DFT results

clean amorphous InGaZnO4 surface, etch step *ZnCl + HCl(g) → *ZnCl-Cl + H (on 1 O) (HCl splitting its H-Cl bond; once the site has reacted with 1 HCl), at a site with one Zn that starts bonded to O at 1.96, O at 1.97, O at 2.05 and Cl at 2.30 Å, 1.16 nm² cell
functional: r2SCAN+rVV10
remark: one patch of a glass that a learned potential made; the reference surface relaxed to a lower form
newly formed Zn–Cl bond distance in the product state: 2.23 Å